DFT results

r²SCAN+U gives Ti2GdNaO6 [Pmn2_1, No. 31] (remark: the magnetic order is undecided) a maximum local moment m_max of 6.87 μ_B, a magnetic polarization J of 0.73 T and a ferromagnetic stabilization energy relative to the lowest competing magnetic order of 0.0 meV per magnetic atom.
DFT-r2SCAN gives Cu3AsSe2S2 [C2, No. 5] a D_calc of 5.14 g/cm³, a decomposition energy ΔEd (compound minus competing phases) of 24 meV per atom, a cohesive energy of the solid of 3.42 eV atom⁻¹ and a DOS at the Fermi level of 0.14 per eV per atom.
r²SCAN+U gives Cu2Y2O5 [Pna2_1, No. 33] an elastic shear modulus of 54 GPa and a modulus of elasticity of 143 GPa.
DFT-r2SCAN gives the (101) surface of Ti2Mo2C3 [C2/m] an E_vac − EF of 4.10 eV.